Computed values

Calculations on Zn-Se bond breaking by H3PO4(aq) in ZnSe modeled as a Zn(OH)(H2O)2-SeH cluster (microsolvated by 3 extra waters, 1 mol/L etchant, metal binds the entering ligand first) with PBE0-D3(BJ)/SMD//B3LYP-D4 (remark: this method missed its lab check; the change with temperature is unreliable; the metal has fewer neighbors than in many solids, so may react far more easily than its film; the metal may hold too few waters; ωB97M-V's barriers on metals are below measured ones) yield a log10 k (Eyring, per bond, k in s⁻¹, 80 °C, 1 M etchant) of 4.4 and a log10 k (Eyring, per bond, k in s⁻¹, 160 °C, 1 M etchant) of 6.1.